First-principles data

PrCu3Ru4O12 (Im-3) / r2SCAN+U / g(EF) 0.28 per eV per atom
MnFe2 (Cmcm) / DFT (r2SCAN) / g(EF) 0.61 per eV per atom
HoNi4As2 (P42/mnm) / DFT (r2SCAN) / g(EF) 0.70 per eV per atom
La2Pd4AgGa3 (P-4m2) / DFT (r2SCAN) / g(EF) 0.56 per eV per atom
Fe8Ge2B3 (Pmmn) / DFT (r2SCAN) / g(EF) 0.46 per eV per atom
Y6Rh2Sn (Immm) / DFT (r2SCAN) / g(EF) 0.66 per eV per atom
BaAl3 (P63/mmc) / DFT (r2SCAN) / g(EF) 0.79 per eV per atom
Ba5Ge4 (C2/m) / DFT (r2SCAN) / g(EF) 0.19 per eV per atom
La2Al3 (Fdd2) / DFT (r2SCAN) / g(EF) 0.88 per eV per atom
Cr5Se8 (C2/m) / DFT (r2SCAN) / g(EF) 0.29 per eV per atom
CaYGa (Cmcm) / DFT (r2SCAN) / g(EF) 0.64 per eV per atom
Y2Zn2Te (P-6m2) / DFT (r2SCAN) / g(EF) 0.58 per eV per atom